Simulation summary

With r2SCAN meta-GGA, we obtain for Ir-193 Mossbauer data on tetragonal SrIrZn₃ (P4/nmm, #129) a δ_IS (Ir, rel. to Ir metal) of 0.53 mm/s. With r2SCAN meta-GGA, we obtain for Ir-193 Mossbauer data on double perovskite La₂NiIrO₆ a δ_IS (Ir, rel. to Ir metal) of -1.10 mm/s.